Simulation summary

## CuAuAgZn$_4$ [P2/m, #10]
WC results
remark: doubtful: it includes the strain energy of another functional's geometry
ΔE$_{mix}$ vs. R-3m Au$_2$AgZn$_4$ and R-3m Cu$_2$AgZn$_4$: 33.53 meV per atom